First-principles data

1. antipolar orthorhombic (Pbca) HfO2 with Y on 12.5% of the cation sites and Nb on 12.5% of the cation sites, stress-free, one quasi-random Hf24Y4Nb4O64 cell: HSE06 on r²SCAN+rVV10 geometries (remark: not checked against measurements) energy relative to the polar Pca21 phase -7.4 meV per formula unit
2. ZrO2 in the tetragonal P42/nmc phase with 3.12% calcium and 3.12% molybdenum substitution on the cation sublattice, no applied stress, one SQS realization with cell contents Zr30CaMoO64: HSE06 on r²SCAN+rVV10 geometries (remark: the same calculation in r2SCAN+rVV10 missed its lab check) energy relative to the polar Pca21 phase 4.3 meV per formula unit
3. P42/nmc-phase Hf0.5Zr0.5O2 with 6.25% Sn cation substitution and uncompensated vacancies on 1.56% of the O sites, no applied stress, one SQS realization with cell contents Hf15Zr15Sn2O63: r²SCAN (remark: the same calculation in r2SCAN+rVV10 missed its lab check) energy relative to the polar Pca21 phase 38.6 meV per formula unit
4. antipolar orthorhombic Pbca ZrO2 with cation fractions of 6.25% scandium and 6.25% niobium, no applied stress, one SQS realization with cell contents Zr28Sc2Nb2O64: r²SCAN+rVV10 (remark: not checked against measurements) energy relative to the polar Pca21 phase -11.7 meV per formula unit
5. non-polar orthorhombic (Pbcn) HfO2 with uncompensated vacancies on 4.69% of the O sites, relaxed lattice, Hf32O61 simulation cell: r²SCAN (remark: not checked against measurements) energy relative to the polar Pca21 phase 60.9 meV per formula unit
6. t-ZrO2 (space group P42/nmc) co-doped with 3.12% Y and 3.12% Sc on cation sites plus 1.56% compensating V_O per O site, no applied stress, one SQS realization with cell contents Zr30YScO63: GGA-PBEsol (remark: the same calculation in r2SCAN+rVV10 missed its lab check) energy relative to the polar Pca21 phase 2.1 meV per formula unit
7. HfO2 + 75 at.% Zr (cation basis), orthorhombic Pbca, antipolar, no applied stress, one SQS realization with cell contents Zr24Hf8O64: DFT-LDA (remark: not checked against measurements) energy relative to the polar Pca21 phase -14.5 meV per formula unit
8. t-Hf0.5Zr0.5O2 (space group P42/nmc) co-doped with 12.5% La and 6.25% Ge on cation sites plus 3.12% compensating V_O per O site, no applied stress, one SQS realization with cell contents Hf13Zr13La4Ge2O62: HSE06 on r²SCAN+rVV10 geometries (remark: the same calculation in r2SCAN+rVV10 missed its lab check; the tetragonal cell is distorted, and is tetragonal only on average) energy relative to the polar Pca21 phase -24.7 meV per formula unit
9. tetragonal (P42/nmc) Hf0.5Zr0.5O2 with Mn on 3.12% of the cation sites and compensating vacancies on 1.56% of the O sites, stress-free, one quasi-random Zr16Hf15MnO63 cell: r²SCAN (remark: the same calculation in r2SCAN+rVV10 missed its lab check) energy relative to the polar Pca21 phase 42.8 meV per formula unit
10. HfO2:La,Al (P21/c monoclinic), La on 3.12% and Al on 3.12% of cation sites, compensating vacancies on 1.56% of O sites, no applied stress, one SQS realization with cell contents Hf30LaAlO63: HSE06 on r²SCAN+rVV10 geometries (remark: not checked against measurements) energy relative to the polar Pca21 phase -53.4 meV per formula unit
11. antipolar Pbca polymorph of HfO2 containing 6.25% tantalum in its cation sublattice and 3.12% nitrogen in its anion sublattice, no applied stress, one SQS realization with cell contents Hf30Ta2O62N2: r²SCAN (remark: not checked against measurements) energy relative to the polar Pca21 phase -14.4 meV per formula unit
12. ZrO2 + 3.12 at.% Sn (cation basis), orthorhombic Pbca, antipolar, no applied stress, one SQS realization with cell contents Zr31SnO64: r²SCAN+rVV10 (remark: not checked against measurements) energy relative to the polar Pca21 phase -13.2 meV per formula unit
13. monoclinic (P21/c) HfO2 with Mo on 6.25% of the cation sites and compensating vacancies on 3.12% of the cation sites, stress-free, one quasi-random Hf29Mo2O64 cell: r²SCAN+rVV10 (remark: not checked against measurements) energy relative to the polar Pca21 phase -47.4 meV per formula unit
14. monoclinic (P21/c) HfO2 with Zr on 25% of the cation sites, with the dopants filling adjacent cation planes in turn, normal to the polar phase's b axis, stress-free, Hf24Zr8O64 cell: r²SCAN (remark: not checked against measurements) energy relative to the polar Pca21 phase -58.5 meV per formula unit
15. antipolar orthorhombic Pbca Hf0.5Zr0.5O2 with cation fractions of 6.25% lutetium and 6.25% tantalum, no applied stress, one SQS realization with cell contents Hf14Zr14Lu2Ta2O64: r²SCAN+rVV10 (remark: not checked against measurements) energy relative to the polar Pca21 phase -17.0 meV per formula unit
16. non-polar orthorhombic (Pbcn) HfO2 with Sn on 3.12% of the cation sites, stress-free, one quasi-random Hf31SnO64 cell: r²SCAN+rVV10 (remark: not checked against measurements) energy relative to the polar Pca21 phase 53.9 meV per formula unit
17. antipolar orthorhombic (Pbca) Hf0.5Zr0.5O2 with Y on 6.25% of the cation sites, compensating vacancies on 1.56% of the O sites and uncompensated vacancies on 3.12% of the O sites, stress-free, one quasi-random Hf15Zr15Y2O61 cell: r²SCAN+rVV10 (remark: not checked against measurements) energy relative to the polar Pca21 phase -13.5 meV per formula unit
18. oxygen-deficient tetragonal Hf0.25Zr0.75O2 (P42/nmc), 1.56% of O sites vacant with no charge compensation, no applied stress, one SQS realization with cell contents Zr24Hf8O63: GGA-PBEsol (remark: the same calculation in r2SCAN+rVV10 missed its lab check) energy relative to the polar Pca21 phase 36.4 meV per formula unit
19. Ba-doped monoclinic HfO2 (P21/c) with Ba on 6.25% of cation sites and charge-compensating vacancies on 3.12% of O sites, no applied stress, one SQS realization with cell contents Hf30Ba2O62: DFT-LDA (remark: not checked against measurements) energy relative to the polar Pca21 phase 2.9 meV per formula unit
20. ZrO2 + 3.12 at.% Ge (cation basis), orthorhombic Pbca, antipolar, no applied stress, one SQS realization with cell contents Zr31GeO64: r²SCAN+rVV10 (remark: not checked against measurements) energy relative to the polar Pca21 phase 0.6 meV per formula unit
21. 12.5 cat.% V-doped tetragonal HfO2 (P42/nmc) with compensating vacancies on 3.12% of cation sites, no applied stress, one SQS realization with cell contents Hf27V4O64: r²SCAN (remark: the same calculation in r2SCAN+rVV10 missed its lab check; the tetragonal cell is distorted, and is tetragonal only on average) energy relative to the polar Pca21 phase -15.3 meV per formula unit
22. charge-compensated Cd-doped tetragonal ZrO2 (P42/nmc) with Cd on 3.12% of cation sites and vacancies on 1.56% of O sites, no applied stress, one SQS realization with cell contents Zr31CdO63: r²SCAN+rVV10 (remark: this method missed its lab check) energy relative to the polar Pca21 phase 17.0 meV per formula unit
23. centrosymmetric orthorhombic (Pbcn) HfO2 with Gd dopants on 3.12% and Nb dopants on 3.12% of the metal sites, no applied stress, one SQS realization with cell contents Hf30GdNbO64: r²SCAN (remark: not checked against measurements) energy relative to the polar Pca21 phase 18.8 meV per formula unit
24. non-polar orthorhombic (Pbcn) Hf0.5Zr0.5O2 with Al on 6.25% of the cation sites and Ta on 6.25% of the cation sites, stress-free, one quasi-random Hf14Zr14Al2Ta2O64 cell: HSE06 on r²SCAN+rVV10 geometries (remark: not checked against measurements) energy relative to the polar Pca21 phase -11.4 meV per formula unit